Ga4AlAs4Sb (R3m)
functional: SevenNet-l3i5 (machine-learned potential)
heat of formation: -0.32 eV atom⁻¹

ScSb3Se4S2 (Pm)
functional: HSE06+D3
average volume per atom: 26.2 Å³/atom

Ta2WCo9, (0001) film, about 12 Å thick ({111} on the underlying cubic axes)
functional: PBEsol
lattice constant a: 5.056 Å
mean nearest-neighbour (NN) spacing: 2.471 Å
distance between the outermost atomic planes: 10.24 Å

tetragonal NiSrGe$_{3}$ (No. 107)
functional: PBEsol
heat of formation: -0.53 eV atom⁻¹

Ba4Au2AsP (P2/m), Si substituting for P, 1 in 4
functional: AM05
net μ$_{spin}$ per cell: 1 μ_B
largest single-site spin moment (m$_{max}$): 0.698 μ_B

orthorhombic GaIn$_{3}$AsPSb$_{2}$ (No. 38)
functional: HSE06
enthalpy of mixing ΔH$_{mix}$ from the Amm2 end members In$_{3}$GaAs$_{2}$Sb$_{2}$ and In$_{3}$GaP$_{2}$Sb$_{2}$: 12.96 meV per atom

HfIrGa5 (P4/mmm)
functional: r2SCAN-L
electronic DOS in a window of about ±0.4 eV centered on the Fermi energy: 0.354 states/eV per atom

orthorhombic Ge$_{3}$Si$_{2}$C$_{3}$ (No. 42)
functional: MS2
calculated largest E$_{g}$ near the Fermi energy: 0.418 eV
calculated occupied-unoccupied gap: 0.418 eV

Cu2ZnO4 (R3m), Au substituting for Zn (6-fold site), 1 in 4
functional: SOGGA
remark: doubtful: it includes the strain energy of another functional's geometry
substitution energy E$_{sub}$: 3.01 eV

trigonal HfCrCN (No. 156), V$_\text{Hf}^{0}$ (next to 6 N), periodic cell with 48 atoms
functional: r²SCAN
largest single-site spin moment (m$_{max}$): 2.487 μ_B

monoclinic AuSr$_{2}$AsO$_{6}$ (No. 12)
functional: MACE-MPA-0 (machine-learned potential)
heat of formation: -1.83 eV atom⁻¹

tetragonal Nb$_{4}$TiC$_{4}$ (No. 87), Si$_\text{C}$, 1 in every 16 substituted
functional: r2SCAN+D3(BJ)-ATM
substitution energy E$_{sub}$: 3.29 eV

laitakarite (Bi$_{4}$Se$_{3}$), vanadium atom occupying a Bi lattice site (3-fold site), 1 in every 16 substituted
functional: mBEEF
remark: doubtful: the moment doesn't fit the electron count, so bands are partly filled on this k-mesh
net μ$_{spin}$ per cell: 3.768 μ_B
largest single-site spin moment (m$_{max}$): 2.851 μ_B

tetragonal Ga$_{4}$Pt$_{3}$RuY$_{2}$ (No. 115), Ru$_\text{Pt}^{0}$ (5-fold site), pure-element reservoirs, 40-atom supercell
functional: LDA
remark: doubtful: it includes the strain energy of another functional's geometry
ΔE$_{f}$: 1.62 eV

RuSeTe (P21/c)
functional: PBEsol
bulk modulus: 134 GPa

YGa6 (P4/nbm), neutral Ga interstitial, 28-atom cell, Ga-rich
functional: HSE06
remark: doubtful: it includes the strain energy of another functional's geometry
ΔE$_{f}$: 1.45 eV